Computed values

a bilayer of α-In2Se3-type Al2Te3 (fourfold side up) on α-In2Se3-type Al2Te3 (fourfold side down) sliding from AbBcA BcAaB to AbBcA CaBbC stacking, sites lettered from the bottom, anions in capitals; rev-vdW-DF2 (remark: not checked against measurements; sensitive to the choice of valence shells; a change to the β form may be easier than sliding); sliding barrier (out of AbBcA BcAaB stacking) 31.46 meV per unit cell; sliding barrier per area (out of AbBcA BcAaB stacking) 2.167 meV/Å²; sliding barrier (out of AbBcA CaBbC stacking) 13.69 meV per unit cell